According to r2SCAN, MnAl<sub>5</sub> (P-62m, No. 189) has a D<sub>calc</sub> of 3.54 g/cm3, an energy above the convex hull of competing phases of 60 meV/atom, a cohesive energy (E<sub>coh</sub>) of 3.63 eV atom⁻¹ and a total density of states (TDOS) at E<sub>F</sub> of 0.41 per eV per atom. At the r2SCAN level, FeCo<sub>6</sub>Al<sub>3</sub> (P2<sub>1</sub>/m, No. 11) shows a D<sub>calc</sub> of 7.11 g/cm3, an energy above the convex hull of competing phases of 34 meV/atom, a cohesive energy (E<sub>coh</sub>) of 4.72 eV atom⁻¹ and a total density of states (TDOS) at E<sub>F</sub> of 0.19 per eV per atom. At the r2SCAN level, LiCu<sub>2</sub>TaSe<sub>4</sub> (P-42m, No. 111) shows a D<sub>calc</sub> of 5.23 g/cm3, an energy above the convex hull of competing phases of 0 meV/atom and a cohesive energy (E<sub>coh</sub>) of 4.22 eV atom⁻¹. At the r²SCANh level, In<sub>31</sub>SiN<sub>32</sub> (Pm-3m, No. 221) shows a D<sub>calc</sub> of 8.44 g/cm3 and an energy above the convex hull of competing phases of 221 meV/atom. At the r²SCAN+rVV10 level, GeSb<sub>4</sub>Se<sub>8</sub> (F-43m, No. 216) shows a D<sub>calc</sub> of 5.20 g/cm3, an energy above the convex hull of competing phases of 36 meV/atom and a cohesive energy (E<sub>coh</sub>) of 3.09 eV atom⁻¹. According to r²SCAN+rVV10, ZnAlAsSe (Pmn2<sub>1</sub>, No. 31) has a D<sub>calc</sub> of 4.53 g/cm3, an energy above the convex hull of competing phases of 2 meV/atom and a cohesive energy (E<sub>coh</sub>) of 3.51 eV atom⁻¹. At the r2SCAN level, Y<sub>13</sub>Co<sub>2</sub> (C2/m, No. 12) shows a D<sub>calc</sub> of 4.66 g/cm3, an energy above the convex hull of competing phases of 49 meV/atom, a cohesive energy (E<sub>coh</sub>) of 4.18 eV atom⁻¹ and a total density of states (TDOS) at E<sub>F</sub> of 0.91 per eV per atom. At the r²SCAN+rVV10 level, Sb2Te2S (R-3m) shows a D<sub>calc</sub> of 5.88 g/cm3, an energy above the convex hull of competing phases of 2 meV/atom and a cohesive energy (E<sub>coh</sub>) of 2.92 eV atom⁻¹. At the r²SCAN+rVV10 level, LaMg3Sb3 (P63/mmc) shows a D<sub>calc</sub> of 4.43 g/cm3, an energy above the convex hull of competing phases of 18 meV/atom and a cohesive energy (E<sub>coh</sub>) of 3.35 eV atom⁻¹. At the r²SCAN+rVV10 level, InSn<sub>2</sub>Ge<sub>4</sub>Te<sub>8</sub> (P-1, No. 2) shows a D<sub>calc</sub> of 5.85 g/cm3, an energy above the convex hull of competing phases of 111 meV/atom, a cohesive energy (E<sub>coh</sub>) of 3.14 eV atom⁻¹ and a total density of states (TDOS) at E<sub>F</sub> of 0.31 per eV per atom. According to r2SCAN, Ta<sub>4</sub>CoBe (I422, No. 97) has a D<sub>calc</sub> of 14.61 g/cm3, an energy above the convex hull of competing phases of 28 meV/atom, a cohesive energy (E<sub>coh</sub>) of 6.88 eV atom⁻¹ and a total density of states (TDOS) at E<sub>F</sub> of 0.80 per eV per atom. At the r²SCAN+rVV10 level, TbCoO<sub>3</sub> (Pnma, No. 62) shows a D<sub>calc</sub> of 8.68 g/cm3 and an energy above the convex hull of competing phases of -47 meV/atom. According to r²SCAN+rVV10, ThRu<sub>2</sub>P<sub>2</sub> (Pnma, No. 62) has a D<sub>calc</sub> of 10.09 g/cm3, an energy above the convex hull of competing phases of -33 meV/atom and a cohesive energy (E<sub>coh</sub>) of 6.49 eV atom⁻¹. According to r2SCAN, NiIrSi (Pnma, No. 62) has a D<sub>calc</sub> of 12.81 g/cm3, an energy above the convex hull of competing phases of 31 meV/atom, a cohesive energy (E<sub>coh</sub>) of 6.01 eV atom⁻¹ and a total density of states (TDOS) at E<sub>F</sub> of 0.60 per eV per atom. According to r2SCAN, delafossite AgCoO<sub>2</sub> (R-3m, No. 166) (spin-restricted) has a D<sub>calc</sub> of 7.59 g/cm3 and a cohesive energy (E<sub>coh</sub>) of 4.32 eV atom⁻¹. At the r2SCAN level, Co<sub>2</sub>Ga<sub>2</sub>Ge (P-3m1, No. 164) shows a D<sub>calc</sub> of 8.25 g/cm3, an energy above the convex hull of competing phases of 16 meV/atom, a cohesive energy (E<sub>coh</sub>) of 3.95 eV atom⁻¹ and a total density of states (TDOS) at E<sub>F</sub> of 0.61 per eV per atom. At the r²SCANh level, Ag<sub>24</sub>Sb<sub>7</sub>CS<sub>32</sub> (Cm, No. 8) shows a D<sub>calc</sub> of 4.96 g/cm3 and an energy above the convex hull of competing phases of 38 meV/atom. According to PBEsol, Ca<sub>3</sub>Ni<sub>8</sub>In<sub>4</sub> (P6<sub>3</sub>mc, No. 186) has a D<sub>calc</sub> of 6.91 g/cm3, an energy above the convex hull of competing phases of 2 meV/atom and a total density of states (TDOS) at E<sub>F</sub> of 0.68 per eV per atom. According to r²SCAN+rVV10, Cs<sub>3</sub>K (P6<sub>3</sub>/mmc, No. 194) has a D<sub>calc</sub> of 1.74 g/cm3, an energy above the convex hull of competing phases of 12 meV/atom, a cohesive energy (E<sub>coh</sub>) of 0.81 eV atom⁻¹ and a total density of states (TDOS) at E<sub>F</sub> of 1.02 per eV per atom. At the r2SCAN level, Sc<sub>3</sub>NiSn<sub>2</sub> (Pnma, No. 62) shows a D<sub>calc</sub> of 5.63 g/cm3, an energy above the convex hull of competing phases of 41 meV/atom, a cohesive energy (E<sub>coh</sub>) of 4.54 eV atom⁻¹ and a total density of states (TDOS) at E<sub>F</sub> of 0.40 per eV per atom. At the r2SCAN level, Lu<sub>2</sub>(HPO<sub>3</sub>)<sub>3</sub> (Pnma, No. 62) shows a D<sub>calc</sub> of 5.33 g/cm3, an energy above the convex hull of competing phases of 107 meV/atom and a cohesive energy (E<sub>coh</sub>) of 5.41 eV atom⁻¹. At the r²SCAN+rVV10 level, TlPt<sub>2</sub>Se<sub>3</sub> (P-3m1, No. 164) shows a D<sub>calc</sub> of 9.95 g/cm3, an energy above the convex hull of competing phases of -63 meV/atom and a cohesive energy (E<sub>coh</sub>) of 4.25 eV atom⁻¹. According to r²SCAN+U, CoGa<sub>7</sub>Mo<sub>8</sub>O<sub>32</sub> (Fmm2, No. 42) has a D<sub>calc</sub> of 6.00 g/cm3 and an energy above the convex hull of competing phases of 37 meV/atom. At the r²SCAN+rVV10 level, Tl2Cu2Hf3Se8 (C2/m) shows a D<sub>calc</sub> of 7.86 g/cm3, an energy above the convex hull of competing phases of -1 meV/atom and a cohesive energy (E<sub>coh</sub>) of 4.75 eV atom⁻¹.